First-principles data

- initially bare cubic TaN(100), then modified (N replaced by 3 Cl: 5.2 per nm²), recoil ejection of Cl from the surface, kick along the outward normal to the Cl atom, which has 4 Cl-Ta bonds to the surface and is outermost, 0.77 nm² cell at 0 K, one trajectory after a recoil of 5.059 eV: r2SCAN molecular dynamics (remark: the fragment may still share charge with the slab where its flight was stopped) site-projected magnetic moment of the Cl (atomic spheres) at 10 fs 0.00 μB, site-projected magnetic moment of the Cl (atomic spheres) at 21.41 fs 0.00 μB, site-projected magnetic moment of the Cl (atomic spheres) at 34.43 fs 0.00 μB, site-projected magnetic moment of the Cl (atomic spheres) at 46.85 fs 0.00 μB, site-projected magnetic moment of the Cl (atomic spheres) at 63.48 fs 0.00 μB, site-projected magnetic moment of the Cl (atomic spheres) at 80.32 fs 0.00 μB
- hydroxylated α-Al2O3(0001), with 15.3 bridging OH per nm², then modified (OH replaced by Cl: 0.7 per nm²), recoil ejection of Cl from the surface, kick along the outward normal to the Cl atom, which has 1 Cl-Al bond to the surface and is outermost, 1.37 nm² cell at 0 K, one trajectory after a recoil of 6.358 eV: r2SCAN molecular dynamics site-projected magnetic moment of the Cl (atomic spheres) at 8.8 fs 0.00 μB, site-projected magnetic moment of the Cl (atomic spheres) at 17.8 fs 0.00 μB, site-projected magnetic moment of the Cl (atomic spheres) at 26.8 fs 0.00 μB, site-projected magnetic moment of the Cl (atomic spheres) at 37.3 fs 0.00 μB, site-projected magnetic moment of the Cl (atomic spheres) at 46.3 fs 0.00 μB, site-projected magnetic moment of the Cl (atomic spheres) at 56.8 fs 0.00 μB